Computed values

crystal  symmetry  functional  remark  mixing enthalpy with respect to Cmmm V5Al and Cmmm Ti5Al [meV atom⁻¹]
Ti-V-Al compound Ti2V3Al  Amm2, #38  GGA-PBEsol  doubtful: the cell and its end members may not have kept one structure  32.58